First-principles data

crystal, symmetry, functional, result, expt.
ferroelectric orthorhombic ZrO₂, -, r2SCAN meta-GGA, "proportion of the positive part of the thermal expansion coefficient α at room temperature cancelled by phonons with Grüneisen parameter γ < 0, from the r2SCAN functional 0.00 %; orientationally averaged coefficient of linear thermal expansion αL at room temperature from fully quasiharmonic r²SCAN calculations 7.4 ppm/°C; maximum coefficient of linear thermal expansion in any direction at room temperature (r2SCAN) 8.8 ppm/°C; lowest linear thermal expansion coefficient in any direction at room temperature (r2SCAN) 5.8 ppm/°C; minimum axial CTE at room temperature (r2SCAN) 5.8 ppm/°C; range of linear CTE across the three axes (r2SCAN, 300 K) 3.02 ppm/°C", "ZrO2 (monoclinic, P21/c): linear thermal expansion coefficient 7.7 10⁻⁶/K (ceramic, mean up to the stated temperature)"
Y2VO5, C2/c, r2SCAN+U, mass per unit volume 4.57 g cm⁻³; E_hull (compound itself excluded from the hull) 68 meV per atom, -